| Formula | Symmetry | Case | Method | Result |
|---|---|---|---|---|
| rock-salt PbSe | - | +1.6% biaxial strain in the (001) plane, other dimensions held | PET-OMat-S (machine-learned potential) | E_strained − E_unstrained 5.421 meV/atom; mean in-plane normal stress in the tension-positive convention 1.765 GPa |
| ScGaAl6N8 | C2/m, monoclinic | -1.5% biaxial strain in the (100) plane | PET-OMat-S (machine-learned potential) | E_strained − E_unstrained 5.263 meV/atom; mean in-plane normal stress in the tension-positive convention -6.548 GPa |
| MgInAlO4 | R3m, rhombohedral | +2% uniaxial strain along [1-100] | r2SCAN | E_strained − E_unstrained 2.536 meV/atom; uniaxial stress σ (positive in tension) 3.679 GPa |
| wurtzite CdSe | - | +2% uniaxial strain along [0001] | bond-order (force field) | E_strained − E_unstrained 2.370 meV/atom; uniaxial stress σ (positive in tension) 1.417 GPa |
| InGa2Al2Sb5 | Imm2 | +2% biaxial strain in the (100) plane | PBEsol | E_strained − E_unstrained 7.479 meV/atom; mean in-plane normal stress in the tension-positive convention 1.977 GPa |
| tetragonal Sr2MgWO6 | - | +2% biaxial strain in the (001) plane | r2SCAN | E_strained − E_unstrained 7.436 meV/atom; mean in-plane normal stress in the tension-positive convention 4.673 GPa |
| rutile MgF2 | P42/mnm, tetragonal | -2.4% biaxial strain in the (001) plane | PBEsol | E_strained − E_unstrained 7.489 meV/atom; mean in-plane normal stress in the tension-positive convention -4.691 GPa |
| trirutile MgTa2O6 | - | +1.6% uniaxial strain along [001] | PBEsol | E_strained − E_unstrained 2.760 meV/atom; uniaxial stress σ (positive in tension) 5.003 GPa |